First-principles data

crystal, case, functional, remark, energy of the defect at the boundary minus that of the same defect in bulk WSi2 [eV]
diffusion of the pair of substitutional Ta and a vacancy on Si sites along the (112)[1-10] symmetric tilt grain boundary in C11b WSi2, -, DFT-r2SCAN, not checked against measurements, -2.84
diffusion of the pair of substitutional C and a vacancy on Si sites along the coincidence interface of tetragonal WSi2(110) with Ti-terminated TiN(111), "4:9 coincidence cell, rotation angle 0.2°, TiN strained by 1.2% and 0.4%", DFT-PBEsol, the same calculation in r2SCAN missed its lab check; an idealized interface, -1.22